formula & space group & system & theory & result \\
\hline
Nb5Pt3O & P63/mcm & r2SCAN structure & r²SCAN with spin–orbit coupling & product ρλ of resistivity and mean free path (constant mean free path, along a) 33.2 ×10⁻¹⁶ Ω m²; product ρλ of resistivity and mean free path (constant mean free path, along c) 13.0 ×10⁻¹⁶ Ω m²; product ρλ of resistivity and mean free path (constant mean free path, from the conductivity's mean over directions) 21.9 ×10⁻¹⁶ Ω m² \\
Lu$_5$Ni$_2$In$_4$ & Pbam & r²SCAN geometry, c < a < b setting & r²SCAN & product ρλ of resistivity and mean free path (constant mean free path, along a) 25.2 ×10⁻¹⁶ Ω m²; product ρλ of resistivity and mean free path (constant mean free path, along b) 44.8 ×10⁻¹⁶ Ω m²; product ρλ of resistivity and mean free path (constant mean free path, along c) 12.2 ×10⁻¹⁶ Ω m²; product ρλ of resistivity and mean free path (constant mean free path, from the conductivity's mean over directions) 20.8 ×10⁻¹⁶ Ω m² \\